Computed values

Task: estimate the r2SCANh result for Ga₁₆Ge₈SeS₇ (I-4, tetragonal).
Answer: ΔE_f -0.39 eV/atom

Q: What does r2SCAN+rVV10 give for ordered NiGe₀.₅Si₀.₅ (P2₁/m, monoclinic)?
A: The ΔE_f is -0.38 eV/atom.

Task: estimate the r2SCAN result for Ir₈Y₈Si₄B (P-1, triclinic) (no spin).
Answer: ΔE_f -0.97 eV/atom

Task: estimate the r2SCAN result for HfIn₂₄Si₂₃O₇₂ (P312, trigonal) (no spin).
Answer: ΔE_f -2.38 eV/atom

Task: estimate the r2SCAN result for InHf₄₈Mg₁₅N₁₆ (Fmm2, orthorhombic).
Answer: ΔE_f -0.76 eV/atom

Q: What does r2SCAN give for MnW₅B₁₈ (P3m1, trigonal)?
A: The ΔE_f is -0.25 eV/atom.

Q: What does r2SCAN give for Ti5NbMn4 (P4/mmm) (no spin)?
A: The ΔE_f is -0.03 eV/atom.

Q: What does r2SCAN give for PbSc₂N (P6₃/mmc, hexagonal)?
A: The ΔE_f is -1.33 eV/atom.

Task: estimate the r2SCAN result for MoNb₂Hf (F-43m, cubic).
Answer: ΔE_f 0.04 eV/atom

Task: estimate the r2SCAN+U result for NaPr2MnTi2O9 (P1).
Answer: ΔE_f -3.16 eV/atom

Q: What does r2SCAN+rVV10 give for Al₂Fe₂Se₅ (P-3m1, trigonal)?
A: The ΔE_f is -0.64 eV/atom.

Task: estimate the r2SCAN result for Bi₂Pd₃P (Cmc2₁, orthorhombic).
Answer: ΔE_f -0.32 eV/atom

Task: estimate the r2SCAN result for Zn₃Pt₄Hf (I4/mmm, tetragonal).
Answer: ΔE_f -0.70 eV/atom

Task: estimate the r2SCAN result for Pd₁₂La₂Si₇ (P-6, hexagonal) (no spin).
Answer: ΔE_f -0.81 eV/atom

Q: What does r2SCAN give for ZrAsSe (Immm)?
A: The ΔE_f is -1.28 eV/atom.

Task: estimate the r2SCAN result for calcite LuBO₃.
Answer: ΔE_f -3.32 eV/atom